DFT results

Formula & Case & Method & Remark & Quadrupole coupling C_Q of ¹⁷O [MHz] \\
\hline
a-InGaZnO4 (cooling rate 270 K/ps) & O atom (bonded to 2 In, 1 Ga and 1 Zn; 1.67 Å from the defect) at interstitial H (charge +1; as a hydroxyl; nearest metals Ga at 2.5 Å, Ga at 2.6 Å, Ga at 2.7 Å, In at 2.8 Å and Zn at 2.8 Å) & LAK on r2SCAN geometries & such values missed their lab check; a learned potential made the glass & -3.85 \\